Computed values

| crystal | space group | system | theory | ionization potential [eV] |
|---|---|---|---|---|
| RbKCdO2 | I4mm | (110) surface, 11.3 Å film | PBEsol | 4.0 |
| Pb₅CdS₆(100) slab | C2/m, #12 | thickness t = 10.1 Å | r2SCAN | 5.6 |